First-principles data

amorphous In-Ga-Zn oxide (In:Ga:Zn = 1:3:2), Zn atom (bonded to 4 O; 3.59 Å from the defect) at an O vacancy (charge 0; the missing O was bonded to 3 Ga; nearest metals Ga at 1.4 Å, Ga at 1.6 Å, Ga at 3.3 Å, Zn at 3.3 Å and Zn at 3.3 Å); r2SCAN (remark: not checked against measurements; a learned potential made the glass; with the core hole its sign may differ); ΔE_B(Zn 1s, initial state) with respect to the pristine-film Zn average -0.18 eV; initial-state zinc 1s core-electron binding energy minus that of the same atom without the defect -0.14 eV